Formula  Case  Method  Remark  Ec,int from the path's maximum slope, forward direction [MV/cm]  Ideal coercive field from the steepest point of the switching energy profile, backward [MV/cm]
wurtzite AlN with Zn on 8.33% of the cation sites and Ti on 8.33% of the cation sites  (0001) film at +2% biaxial strain, one quasi-random Al40Zn4Ti4N48 cell, uniform polarization reversal through the layered hexagonal structure  PBEsol  the same calculation in r2SCAN+rVV10 missed its lab check; real films switch at far lower fields  19.8  19.2